| crystal | system | theory | binding energy (positive if they attract) (Si_Hf(0) + O_i(+2) → Si_Hf–O_i(+2)) [eV] | binding energy (positive if they attract) (Si_Hf(0) + O_i(+1) → Si_Hf–O_i(+1)) [eV] | binding energy (positive if they attract) (Si_Hf(0) + O_i(0) → Si_Hf–O_i(0)) [eV] | binding energy (positive if they attract) (Si_Hf(0) + O_i(-2) → Si_Hf–O_i(-2)) [eV] |
|---|---|---|---|---|---|---|
| baddeleyite-type HfO2 | Si_Hf–O_i | PBE0 | 0.85 | 1.20 | 0.95 | 0.97 |